Within LDA on r2SCAN+rVV10 geometries, a free-standing (001) film of 6 cation layers cut from polar orthorhombic (Pca21) Hf0.5Zr0.5O2 (polar axis c, Hf and Zr in alternate planes, 1×2 cell, with 2 × (OH⁻ added on the positive face and H⁺ added on the negative face), doped with 1 La for Hf and 1 interstitial H per 53 Å² cell, dopants in the outermost cation layer at the polarization's positive face) (remark: the same calculation in r2SCAN+rVV10 missed its lab check; includes a lasting rearrangement of the host with the dopants in the middle) is found to have a segregation energy relative to the film center (negative if favorable) of -1.516 eV per La.

a vacuum-separated HfO2 (001) slab containing 6 cation planes and constructed from the non-centrosymmetric orthorhombic structure (space group Pca2_1) (polar axis c, 1×2 cell, with 2 × (OH⁻ added on the positive face and H⁺ added on the negative face), doped with 1 La for Hf and 1 interstitial H per 52 Å² cell, dopants in the outermost cation layer at the polarization's positive face) was studied in one-shot HSE06 on r2SCAN+rVV10 orbitals and geometries (remark: the same calculation in r2SCAN+rVV10 missed its lab check; includes a lasting rearrangement of the host), where its segregation energy relative to the film center (negative if favorable) equals -1.877 eV per La.

Within PBEsol on r2SCAN+rVV10 geometries, a freestanding (-111)-oriented monoclinic ZrO2 (P21/c) thin film with a thickness of 6 cation layers (bare, doped with 1 La for Zr and 1 interstitial H per 44 Å² cell, dopants in the second cation layer) (remark: the same calculation in r2SCAN+rVV10 missed its lab check) is found to have a segregation energy relative to the film center (negative if favorable) of -0.080 eV per La.